Calculated properties

Q: What does r²SCAN give for a Mn_Pd center (6-fold site) in palladium selenide Pd₁₆Se₇ in I4̄3m, No. 217 (1 in 32)?
A: The cell length a is 9.261 Å, the average nearest-neighbor distance at the 6-coordinate dopant site is 2.666 Å and the change in average atomic volume is 0.135 %.